Li2PdO2 (Immm), -1.5% uniaxial strain along [010] / PBEsol / static dielectric constant ε$_{0}$: 12.1